DFT results

amorphous-phase InGaZnO₄, O atom (bonded to 1 In, 1 Ga and 2 Zn; 3.60 Å from the defect) at an O vacancy (charge +2; the missing O was bonded to 1 Ga and 3 Zn; nearest metals Zn at 2.1 Å, Zn at 2.1 Å, Ga at 2.1 Å, Zn at 2.3 Å and Ga at 3.1 Å); LAK on r2SCAN geometries (remark: such values missed their lab check; a learned potential made the glass); ¹⁷O C_Q: 2.87 MHz